compound	space group	functional	nearest neighbours (Fe–Fe) [Å]	nearest neighbours (Fe–Pt) [Å]
Fe3Pt	Pmmm	r2SCAN	2.52	2.62